Calculated properties

According to DD-PBE0 on HSE06 geometries, the H–Mg complex ($\mathrm{H_{i}}$–$\mathrm{Mg_{B}}$) in h-boron nitride (space group P6$_3$/mmc) (at the measured lattice, charge +1, spin 1/2, about C1 symmetry, nucleus: Mg with 4 N at 1.96 to 2.12 Å and 1 H at 2.12 Å, part of the defect, 2.0 Å from the atom with the most spin) (remark: the isotropic part lacks core polarization) has an A$_{iso}$(²⁵Mg) of 8.37 MHz and an axial component b of the ²⁵Mg hyperfine tensor (A$_∥$ = A$_{iso}$ + 2b) of -0.59 MHz. At the DD-PBE0 on HSE06 geometries level, the N–Mg complex ($\mathrm{N_{O}}$–$\mathrm{Mg_{Zr}}$) in monoclinic zirconium(IV) oxide (space group P2$_1$/c) (charge 0, spin 1/2, on the O site with 3 Zr at a mean 2.09 Å, about C1 symmetry, nucleus: Mg with 6 O at 2.01 to 2.30 Å and 1 N at 2.39 Å, part of the defect, 2.39 Å from the atom with the most spin) (remark: the isotropic part lacks core polarization) shows an A$_{iso}$(²⁵Mg) of 2.71 MHz and an axial component b of the ²⁵Mg hyperfine tensor (A$_∥$ = A$_{iso}$ + 2b) of -0.27 MHz. According to DFT-HSE06, the Li–Li complex ($\mathrm{Li_{Mg}}$–$\mathrm{Li_{Mg}}$) in B1 magnesium monoxide (charge -1, spin 1/2, about C2v symmetry, nucleus: Mg with 6 O at 2.04 to 2.13 Å, 2.1 Å from the atom with the most spin, mean of 2 alike) (remark: HSE06, which gave the structure, may spread the hole too far; the isotropic part lacks core polarization) has an A$_{iso}$(²⁵Mg) of 3.96 MHz and an axial component b of the ²⁵Mg hyperfine tensor (A$_∥$ = A$_{iso}$ + 2b) of -0.59 MHz.